Task: estimate the DFT (r2SCAN) result for a Cd substitutional on Si in TiSi2 in Cmcm, No. 63 (most favorable crystallographically distinct site).
Answer: Bader charge of Cd -0.21 e, magnetic moment of Cd 0 μB, relaxation volume 8.3 Å³, shortest Cd-Si distance 2.58 Å and shortest Cd-Ti distance 2.77 Å

Q: What does DFT (r2SCAN) give for Cd diffusion via vacancies in Au in Fm-3m, No. 225 (on the Au sublattice, in a pair with one Au vacancy)?
A: The Bader charge of Cd (at the transition state) is 0.72 e, the magnetic moment of Cd (at the transition state) is 0 μB, the relaxation volume (at the transition state) is -1.8 Å³ and the shortest Cd-Au distance (at the transition state) is 2.85 Å.

Q: What does DFT (r2SCAN) give for Ge on Cd's site in zinc-blende CdTe in F-43m (charge 0, atom: Cd with 4 Te at 2.84 Å, 4.7 Å from the defect)?
A: The Bader charge of Cd (ground state) is 0.60 e and the change in the Bader charge of Cd (from the perfect crystal) is 0.00 e.

Task: estimate the DFT (r2SCAN) result for Cd migration by the interstitial mechanism in Ta4N3 in I4/mmm (vacancy-ordered rock-salt structure).
Answer: Bader charge of Cd (at the transition state) -0.86 e, magnetic moment of Cd (at the transition state) 0 μB, relaxation volume (at the transition state) 26.7 Å³, shortest Cd-Ta distance (at the transition state) 2.45 Å and shortest Cd-N distance (at the transition state) 2.85 Å

Q: What does DFT (r2SCAN) give for diffusion of interstitial Cd in ZrSi2 in Cmcm, No. 63 (axis convention c < a < b)?
A: The Bader charge of Cd (at the transition state) is -0.38 e, the magnetic moment of Cd (at the transition state) is 0 μB, the relaxation volume (at the transition state) is 26.2 Å³, the shortest Cd-Si distance (at the transition state) is 2.40 Å and the shortest Cd-Zr distance (at the transition state) is 2.88 Å.

Task: estimate the DFT (r2SCAN) result for one added atom of cadmium in Ni3Si in Pm-3m, No. 221 (on a Ni site, having kicked out the Ni atom).
Answer: Bader charge of Cd 0.29 e, magnetic moment of Cd 0.01 μB, relaxation volume 27.7 Å³, shortest Cd-Ni distance 2.55 Å and shortest Cd-Si distance 2.68 Å